Task: estimate the PBEsol + non-self-consistent spin-orbit coupling on rescaled r2SCAN geometries result for a free-standing wire, 1.02 nm across and running along [001], of MoSi<sub>2</sub> (I4/mmm) (48 atoms per repeat, as Mo16Si32).
Answer: density of states at the Fermi level 0.394 states/(eV atom)

Q: What does RPBE on rescaled r2SCAN geometries give for a free-standing (110) slab, 1.71 nm thick, of NiSi<sub>2</sub> (Fm-3m) (9 atomic layers)?
A: The density of states at the Fermi level is 0.325 states/(eV atom).

Task: estimate the LDA on PBEsol geometries result for randomly placed interstitial O atoms in IrSi (Pnma) (6.0 per 100 lattice sites).
Answer: density of states at the Fermi level 0.31 states/(eV atom)

Q: What does PBEsol + non-self-consistent spin-orbit coupling on rescaled r2SCAN geometries give for a free-standing (110) slab, 1.14 nm thick, of WSi<sub>2</sub> (I4/mmm) (5 atomic layers)?
A: The density of states at the Fermi level is 0.455 states/(eV atom).

Task: estimate the DFT (PBEsol) result for Pd<sub>2</sub>Si in amorphous form (melt-quenched) (remark: a learned potential made the glass).
Answer: density of states at the Fermi level 0.31 states/(eV atom) and energy above the P-62m crystal 0.151 eV/atom

Q: What does DFT (PBEsol) give for silicon atoms randomly occupying titanium lattice sites in Ti (P6<sub>3</sub>/mmc) (3.1 per 100 lattice sites)?
A: The density of states at the Fermi level is 0.97 states/(eV atom).

Q: What does DFT (r2SCAN) give for a free-standing 0.67 nm thick (100) film of Mo3Si (Pm-3n) (5 atomic layers, both faces Mo/Si-terminated)?
A: The density of states at the Fermi level is 0.748 states/(eV atom).

Task: estimate the PBEsol on rescaled r2SCAN geometries result for a free-standing (110) slab, 1.36 nm thick, of Ir (Fm-3m) (10 atomic layers).
Answer: density of states at the Fermi level 1.15 states/(eV atom)

Q: What does PBEsol + non-self-consistent spin-orbit coupling on rescaled r2SCAN geometries give for a free-standing 1.11 nm thick (0001) film of MoP (P-6m2) (7 atomic layers, both faces P-terminated)?
A: The density of states at the Fermi level is 0.347 states/(eV atom).

Q: What does LDA on PBEsol geometries give for C atoms dispersed at random in the lattice interstices of Ru (P6<sub>3</sub>/mmc) (3.1 per 100 lattice sites)?
A: The density of states at the Fermi level is 0.82 states/(eV atom).

Q: What does PBEsol + non-self-consistent spin-orbit coupling on rescaled r2SCAN geometries give for a free-standing 1.52 nm diameter [100] nanowire of Nb (Im-3m) (33 atoms per repeat) (remark: functionals differ widely on its moments; its moments gain little, and may vanish with more k-points)?
A: The density of states at the Fermi level is 1.40 states/(eV atom).

Q: What does RPBE on rescaled r2SCAN geometries give for a free-standing wire, 1.01 nm across and running along [100], of Mo (Im-3m) (16 atoms per repeat)?
A: The density of states at the Fermi level is 1.14 states/(eV atom).

Task: estimate the PBEsol on rescaled r2SCAN geometries result for a free-standing (110) slab, 0.34 nm thick, of PtAl (P2<sub>1</sub>3) (6 atomic layers, both faces Al-terminated and cut 0.65 Å above the next Al/Pt layer).
Answer: density of states at the Fermi level 0.521 states/(eV atom)

Task: estimate the DFT (PBEsol) result for sulfur atoms randomly occupying aluminum lattice sites in RuAl (Pm-3m) (11.8 per 100 lattice sites, or 24% of the Al sites).
Answer: density of states at the Fermi level 0.35 states/(eV atom)

Q: What does r2SCAN on PBEsol geometries give for randomly located silicon vacancy defects (V_Si) in RhSi (P2<sub>1</sub>3) (6.2 per 100 lattice sites, or 12% of the Si sites)?
A: The density of states at the Fermi level is 0.47 states/(eV atom).

Task: estimate the RPBE on rescaled r2SCAN geometries result for a free-standing wire, 0.59 nm across and running along [111], of Al (Fm-3m) (12 atoms per repeat) (remark: partly reconstructed from the ideal cut).
Answer: density of states at the Fermi level (broadened, with the Fermi level inside its gap) 0.0070 states/(eV atom)

Q: What does r2SCAN on PBEsol geometries give for randomly placed Ti atoms on Ta sites in TaC (Fm-3m) (12.0 per 100 lattice sites, or 24% of the Ta sites)?
A: The density of states at the Fermi level is 0.28 states/(eV atom).

Task: estimate the r2SCAN on PBEsol geometries result for antisite disorder in Pt2Si (I4/mmm) (long-range order parameter 0.75, where 1 is ordered and 0 random) (remark: even the perfect host changes shape in PBEsol, so it may not keep this structure; the lattice partly rebuilt itself on relaxing; a cell changed shape, which a film might not allow).
Answer: density of states at the Fermi level 0.34 states/(eV atom) and energy above the perfect crystal 0.208 eV/atom

Q: What does PBEsol on rescaled r2SCAN geometries give for a free-standing (001) slab, 1.67 nm thick, of NiSi (Pnma) (24 atomic layers, both faces Si-terminated and cut 0.59 Å above the next Ni layer) (remark: a slightly lower magnetic state may exist)?
A: The density of states at the Fermi level is 0.356 states/(eV atom).

Q: What does DFT (r2SCAN) give for a free-standing 0.75 nm diameter [100] nanowire of TiSi2 (Fddd) (with a the shortest axis and c the longest, 15 atoms per repeat, as Ti5Si10) (remark: partly reconstructed from the ideal cut)?
A: The density of states at the Fermi level is 0.329 states/(eV atom).

Task: estimate the RPBE on rescaled PBEsol geometries result for a free-standing wire, 0.73 nm across and running along [111], of Pt (Fm-3m) (19 atoms per repeat).
Answer: density of states at the Fermi level 1.57 states/(eV atom)

Task: estimate the LDA on PBEsol geometries result for calcium atoms randomly occupying aluminum lattice sites in Al<sub>4</sub>Ca (I4/mmm) (6.0 per 100 lattice sites, or 8% of the Al sites) (remark: the lattice partly rebuilt itself on relaxing).
Answer: density of states at the Fermi level 0.38 states/(eV atom)

Task: estimate the PBEsol on rescaled r2SCAN geometries result for a free-standing (100) slab, 1.71 nm thick, of Rh (Fm-3m) (9 atomic layers).
Answer: density of states at the Fermi level 1.33 states/(eV atom)

Q: What does LDA on PBEsol geometries give for randomly located molybdenum vacancy defects (V_Mo) in Mo<sub>5</sub>Si<sub>3</sub> (I4/mcm) (6.2 per 100 lattice sites, or 10% of the Mo sites)?
A: The density of states at the Fermi level is 0.61 states/(eV atom).